At the r²SCAN level, the (110) surface of ZrPbO4 (I41/a) (3.7 Å film) shows a calculated minimum direct band gap of 1.265 eV.

According to HSE12s+SOC, the (11-20) surface of Zn4S3Te (R3m) (3.9 Å film) has a calculated minimum direct band gap of 3.745 eV.

At the LDA level, cubic RhAsS (P2_13) shows a calculated minimum direct band gap of 1.517 eV.

According to HSE06, the (11-20) face of rhombohedral InGa3PAs3 (R3m) (8.1 Å film) has a calculated minimum direct band gap of 1.940 eV.